free-standing TiO2(110) thin film (rutile, P42/mnm, 6 cation layers), 2×1 cell, bare, doped with 1 Si for Ti per 38 Å² cell, dopants in the outermost cation layer by one-shot HSE06 on r²SCAN+rVV10 orbitals and geometries (remark: not checked against measurements) -> solution energy (taking up α-cristobalite and giving off rutile TiO2) 1.273 eV per Si
Pca2_1 ZrO2 (111) slab in vacuum (6 cation layers), polar axis c, 1×2 cell, with 2 × (OH⁻ added on the positive face and H⁺ added on the negative face), doped with 1 Si for Zr per 92 Å² cell, dopants in the outermost cation layer at the polarization's positive face by r²SCAN on r²SCAN+rVV10 geometries (remark: not checked against measurements; includes a lasting rearrangement of the host) -> Si solution energy E_sol (α-cristobalite as source, monoclinic ZrO2 as by-product) 0.595 eV per Si